| Crystal | Symmetry | Theory | Result |
|---|---|---|---|
| CrIrO4 | Cmmm | r²SCAN+U | Cr spin moment magnitude (with SOC) 2.22 μ_B; Ir spin moment magnitude (with SOC) 0.36 μ_B; net μ_spin (SOC) 1.77 μB per formula unit |
| rhombohedral AcMo3(BO3)4 | R32, rhombohedral | r²SCAN+U | energy above the convex hull 29 meV/atom; mass density 5.42 g cm⁻³; heat of formation with spin-orbit effects included -2.620 eV per atom |
| monoclinic Sc6Ge2Te3Se | C2/m, monoclinic | r2SCAN meta-GGA | reflectivity (450 nm) 36 %; reflectivity (550 nm) 37 %; reflectivity (633 nm) 41 %; reflectivity (650 nm) 42 % |
| monoclinic Ba2CaP2 | P2_1/c, monoclinic | r²SCAN+rVV10 shifted to the HSE06 gap | computed absorption threshold measured from the band-gap energy 0.13 eV; optical absorption edge at 10 μm⁻¹ (direct transitions only) 2.51 eV; direct contribution to the absorption coefficient at 589 nm 0.00 per μm; ideal solar cell efficiency for a 0.5 μm thick absorber with direct absorption only 16.0 % |
| orthorhombic LiMn(HPO4)2 | P2_12_12, orthorhombic | r²SCAN+U shifted to the HSE06 gap | n (E ∥ a, λ = 589 nm) 1.80; refractive index n_b at 589 nm 1.69; refractive index along the c axis at 589 nm 1.85 |
| monoclinic La4Ag2Au3 | C2/m, monoclinic | r2SCAN meta-GGA | g(E_F) 0.83 per eV per atom |
| orthorhombic Mg2FeO4 | Cmmm, orthorhombic | r²SCAN+U | shear modulus G 93.5 GPa; modulus of elasticity 228 GPa; Poisson's ratio 0.22; mass density 3.92 g cm⁻³; bulk modulus −V(∂P/∂V) 133 GPa; universal anisotropy index A^U 0.27 |
| hexagonal YCu2Sn | P6_3/mmc, hexagonal | r2SCAN meta-GGA | optical dielectric constant (real part, 633 nm) 8.2; Im(ε) at 633 nm 12 |